{"compound": "CaAgGaSb2", "space_group": "P3m1", "system": "+1% biaxial strain in the (10-10) plane", "method": "DFT-PBEsol", "volume [A^3/atom]": 26.4}